Simulation summary

We ran DFT-HSE06 on ScAg$_{2}$Al$_{3}$ [P6/mmm] and found that its energy of formation is -0.2 eV per atom. We ran DFT (LDA) on BaYZn$_{4}$ [Immm] (remark: doubtful: it includes the strain energy of another functional's geometry) and found that its energy of formation is -0.2 eV per atom. We ran PET-OMat-S (machine-learned potential) on CuSc4C2S [P-6m2] and found that its lowest optical phonon at the zone centre (negative if imaginary) is 87.75 cm⁻¹. When Mg$_{4}$CdZnO$_{6}$ [Pm] is calculated with DFT-PBEsol, the shear modulus (Hill average) is 27.52 GPa, the Young's modulus (Hill average) is 75.39 GPa, the highest zone-centre vibration of the computed cell is 674.2 cm⁻¹, the energy of mixing from Mg5ZnO6 and Cd5ZnO6 in the P-4m2 structure is 8.428 meV/atom, the Poisson's ratio (Hill average) is 0.370 and the longitudinal speed of sound in a polycrystal is 6.301 km/s. We ran DFT-r2SCAN on monoclinic Cu$_{2}$SiS$_{3}$ [Cc] (ε_[001] = +2.4%, uniaxial) and found that its longest distance from S to its first shell of neighbours is 2.327 Å and its mean transverse strain is -0.694 %. When magnesium germanium nitride (MgGeN$_{2}$) [I$\bar{4}$2d] is calculated with DFT-PBEsol, the elastic Debye temperature is 616.9 K. We ran DFT-r2SCAN on Si$_{7}$C [Amm2] ([100], [001] shear strain component = +1.12%) and found that its lowest optical phonon at the zone centre (negative if imaginary) is 105.4 cm⁻¹. When InAu$_{2}$Sb [Pm] is calculated with HSEsol+SOC (remark: doubtful: it relaxed to a cell whose proportions differ from the given one's by over 8%), the density of states within about 0.2 eV of the Fermi level is 0.331 states/eV per atom and the mean Fermi velocity is 10.02 10⁵ m/s. We ran DFT-PBEsol on BaPd2P2 [I4/mmm] and found that its resistivity at 300 K is 68 μΩ cm. When FrPtH$_{2}$ [Cmcm] is calculated with DFT-HSE06, the volume is 24 Å³ per atom. We ran DFT-r2SCAN on CaIn$_{2}$Si$_{2}$ [C2/m] and found that its volume is 24 Å³ per atom. When CuNb$_{2}$S$_{5}$O [P1] (ε_[010] = +3%, uniaxial) is calculated with PET-OMAD-S (machine-learned potential) (remark: without LO-TO splitting), the top optical phonon is 639 cm⁻¹.